Computed values

perovskite compound KTaO3, (111) film at 0% biaxial strain, space group Pm-3m, pseudocubic axes a ≤ b ≤ c by PBEsol on r2SCAN+rVV10 geometries (remark: not checked against measurements) -> mean O Born charge Z* parallel to a -3.30 e, bb component of the Born effective charge tensor averaged over O sites -3.30 e, ⟨Z*cc⟩ of O -3.30 e